Q: What does r²SCAN+rVV10 give for the reaction O-H* + RuO4 → O-RuO3(OH)* at a full inhibitor layer of acetic acid (bound by AcOH + OH* → C2H3O2* + H2O; 3.4 per nm²) on a-SiO2 (4.1 OH/nm²) (slab cell with a surface area of 1.45 nm²) (remark: one patch of a glass that a learned potential made; the slab has a lower form)?
A: The atoms-in-molecules (AIM) charge of the reacting H atom at the transition state is 0.65 e and the atoms-in-molecules (AIM) charge of the reacting Ru atom at the transition state is 2.45 e.

Q: What does r²SCAN+rVV10 give for the reaction N-H* + WF6 → N-WF5* + HF (first ligand exchange) on β-Si3N4(0001) with 6.0 NH2 and 6.0 NH per nm² (1.50 nm² cell) (remark: other bonds change too)?
A: The Bader partial charge of the reacting hydrogen atom at the transition state is 0.54 e, the Bader partial charge of the reacting tungsten atom at the transition state is 3.33 e and the Bader partial charge of the reacting fluorine atom at the transition state is -0.78 e.

Task: estimate the r²SCAN+rVV10 result for the reaction N-H* + SiMe3(NMe2) → N-SiMe3* + HNMe2 (SiMe3(NMe2) = (dimethylamino)trimethylsilane) on aminated monoclinic HfO2(001), with 3.8 bridging NH2 and 3.8 bridging OH per nm² (1.06 nm² cell) (remark: the slab has a lower form).
Answer: atoms-in-molecules (AIM) charge of the reacting H atom at the transition state 0.50 e and atoms-in-molecules (AIM) charge of the reacting Si atom at the transition state 2.94 e

Q: What does r²SCAN+rVV10 give for the reaction C4H9O2* + H2O → C4H10O2 + OH* at a full inhibitor layer of butanal (bound by butanal + H* → C4H9O*; 3.0 per nm²) on hydroxylated monoclinic ZrO2(-111) with 4.5 bridging OH nm⁻² (slab cell with a surface area of 1.33 nm²)?
A: The atoms-in-molecules (AIM) charge of the reacting H atom at the transition state is 0.63 e.